Computed values

| formula | space group | case | theory | remark | result |
|---|---|---|---|---|---|
| NaSbOCl4 | C2/m | - | DD-r2SCANH+SOC | - | calculated E_gap 3.64 eV |
| VCo3Al2 | P4/mmm | +1.2% uniaxial strain along [001] | hybrid DFT (HSE06) | doubtful: the run may have ended in a false, metastable or unconverged electronic or spin state; without LO-TO splitting | highest optical phonon frequency at Γ 332 1/cm |
| TiTaMo2 | F-43m | - | DFT (PBEsol) | - | DOS within ~0.2 eV of E_F 1.072 states/eV per atom; Fermi-surface average of v_F 5.333 10⁵ m/s; Hill-averaged shear modulus G_H 68.76 GPa; E_Hill 186.5 GPa; single-crystal elastic constant C11 334.0 GPa; single-crystal elastic constant C12 157.9 GPa |
| CdHgSSe | Pmm2 | - | DFT (r2SCAN) | - | volume 27.4 Å^3/atom |
| Hf2CoCuGe2 | P3m1 | - | HISS+SOC | - | volume 15.5 Å^3/atom |
| Cu2CaGeTe4 | I-42m | - | DFT (PBEsol) | doubtful | average electronic part of the relative permittivity 12.73; orientationally averaged refractive index in the long-wavelength limit 3.568 |
| La2AsTe | C2/m | - | N12 | - | volume 30.6 Å^3/atom |
| BaAlInSe2Te2 | Ama2 | - | DFT (r2SCAN) | - | m_e* 0.45 m_e |
| AgIBr6 | Fm-3m | - | SCAN | - | volume 39.7 Å^3/atom |
| MgAu2SnSe3Te | Cm | - | DFT (r2SCAN) | - | volumetric mass density 6.593 g/cc; mean nearest-neighbor separation 2.543 Å; cell parameter a 8.688 Å; cell length b 8.531 Å; cell parameter along the c axis 7.500 Å; lattice parameter β (conventional cell) 125.2 deg |
| tetragonal yttrium disilicide | - | -1.5% uniaxial strain along [100] | hybrid DFT (HSE06) | - | lowest optical phonon frequency at Γ (imaginary shown as negative) 102.8 1/cm |
| CaVSb2 | R3m | - | DFT (PBEsol) | doubtful: it relaxed to a cell whose proportions differ from the given one's by over 8% | lowest optical phonon frequency at Γ (imaginary shown as negative) 114.7 1/cm |